Calculated properties

When the (10-10) surface of Zr2N (P-3m1) (5.6 Å film) is calculated with WC, the density of states within about 0.2 eV of the Fermi level is 1.279 states/eV per atom. We ran DFT-r2SCAN on Ga8Al3 (C2/m) and found that its density of states within about 0.4 eV of the Fermi level is 0.378 states/eV per atom. When the copper indium sulfide (010) surface (Pna2_1) (7.7 Å thick layer) is calculated with DFT (LDA), the ionization energy is 5.4 eV. As measured, CuInS2 (I-42d) has an ionisation energy of 5.05 eV. When a neutral V(P) center in Ba2Ca2PBiO (I4mm) (pure-element reservoirs, 35-atom supercell) is calculated with PET-OMat-S (machine-learned potential), the formation energy is 3.5 eV. When YMo2W2Cu3O12 (C2/m) is calculated with DFT-r2SCAN, the density is 7.814 g/cm³, the mean distance to the nearest neighbour is 2.000 Å, the lattice constant a is 10.62 Å, the lattice constant b is 7.539 Å, the lattice constant c is 7.599 Å and the β of the conventional cell is 133.9 °. We ran r2SCAN+SOC on the (10-10) surface of LaCuIn (P-62m) (6.4 Å film) (remark: doubtful: it includes the strain energy of another functional's geometry) and found that its surface energy is 1.1 J/m². When the Mg4CuIn (100) surface (C2/c) (7.6 Å thick layer) is calculated with DFT-HSE06, the work function is 3.5 eV. When the Zr4Sn2CN (11-20) surface (P-3m1) (5.0 Å thick layer) is calculated with DFT-PBEsol, the work function is 3.3 eV.